* Co(CO)₃(NO) adsorbate on Si-terminated CoSi₂(111) bearing 5.4 Co atoms nm⁻², 1.12 nm² cell: rev-vdW-DF2 (remark: an adsorbed state may be short-lived; it may split as it lands) closest Co(ads)–Si(surf) contact 2.48 Å, d_min(Co_ads-Co_surf) 2.57 Å, closest C(ads)–Co(surf) contact 1.85 Å, closest N(ads)–Co(surf) contact 1.76 Å, closest O(ads)–Co(surf) contact 1.89 Å, maximum Co-C bond length within the adsorbate 2.01 Å